Computed values

an unsupported 8-cation-layer (101) slab cleaved from ferroelectric o-ZrO₂ (Pca21) (polar c axis, -3% in-plane biaxial strain, unpassivated, face labels refer to the polarization before relaxation) was studied in r2SCAN+rVV10 (remark: not checked against measurements), where its in-plane stress along the cell's 4.91 Å edge (of the equally strained bulk crystal, positive if tensile) equals -12.82 GPa, its in-plane stress perpendicular to the cell's 4.91 Å edge (of the equally strained bulk crystal, positive if tensile) equals -12.34 GPa and its in-plane shear stress magnitude along the cell's 4.91 Å edge (of the equally strained bulk crystal) equals 0.06 GPa. Within r2SCAN+rVV10, a substrate-free Hf₀.₅Zr₀.₅O₂ film 8 cation layers thick, cut parallel to the (112) plane of the tetragonal P42/nmc crystal (indices for lattice parameters 3.6, 3.6 and 5.2 Å, cation planes alternately Hf and Zr, ε_biaxial = -3%, pristine surfaces) (remark: not checked against measurements) is found to have an in-plane stress along the cell's 4.91 Å edge (of the equally strained bulk crystal, positive if tensile) of -15.61 GPa, an in-plane stress perpendicular to the cell's 4.91 Å edge (of the equally strained bulk crystal, positive if tensile) of -5.50 GPa and an in-plane shear stress magnitude along the cell's 4.91 Å edge (of the equally strained bulk crystal) of 0.02 GPa.